First-principles data

## Langmuir–Hinshelwood step Al(CH3CH(CH2)CH3)2* + RuCl2(CO)3* → Al(CH3CH(CH2)CH3)2Cl* + RuCl(CO)3* on the Al-terminated RuAl(100) slab
harmonic transition-state theory on r2SCAN+rVV10//rev-vdW-DF2 results
remark: the same calculation in rev-vdW-DF2 missed its lab check on barriers
200 °C forward rate constant per site at unit coverages, log10(k/s⁻¹): 4.8
300 °C forward rate constant per site at unit coverages, log10(k/s⁻¹): 6.2
400 °C forward rate constant per site at unit coverages, log10(k/s⁻¹): 7.2
log10 of the reverse rate constant in s⁻¹ at 300 °C, per site at unit coverages: -4.2

## loss of one F atom from adsorbed BHF$_2$ to the Ru(0001) surface, leaving BHF* and F*
harmonic transition-state theory on r2SCAN+rVV10//rev-vdW-DF2 results
remark: the same calculation in rev-vdW-DF2 missed its lab check on barriers; a reactant or product has no intact minimum
log₁₀ of the forward rate constant k$_f$ (s⁻¹) at 200 °C: 5.0
log₁₀ of the forward rate constant k$_f$ (s⁻¹) at 300 °C: 6.3
log₁₀ of the forward rate constant k$_f$ (s⁻¹) at 400 °C: 7.3
base-10 logarithm of the reactive sticking coefficient at 300 °C: 0.0

## the reaction C2H4* → 2 CH2* on Si-terminated TaSi2(10-12)
harmonic transition-state theory on rev-vdW-DF2 results
remark: this method missed its lab check on barriers; the surface itself rearranges
log₁₀ of the forward rate constant k$_f$ (s⁻¹) at 200 °C: 4.0
log₁₀ of the forward rate constant k$_f$ (s⁻¹) at 300 °C: 5.7
log₁₀ of the forward rate constant k$_f$ (s⁻¹) at 400 °C: 6.9
log10 of the reverse rate constant in s⁻¹ at 300 °C, per site at unit coverages: 2.4
base-10 logarithm of the reactive sticking coefficient at 300 °C: -2.6

## reaction IrCl(CO)$_3$* + B* → Ir(CO)$_3$* + BCl* on the Ir(111) surface
harmonic transition-state theory on optB88-vdW//rev-vdW-DF2 results
remark: the same calculation in rev-vdW-DF2 missed its lab check on barriers
200 °C forward rate constant per site at unit coverages, log10(k/s⁻¹): 6.5
300 °C forward rate constant per site at unit coverages, log10(k/s⁻¹): 7.5
400 °C forward rate constant per site at unit coverages, log10(k/s⁻¹): 8.3
log10 of the reverse rate constant in s⁻¹ at 300 °C, per site at unit coverages: -1.0